Computed values

At the GGA-PBEsol level, Na2SiO3 in Cmc21 shows a static ε_r of 5.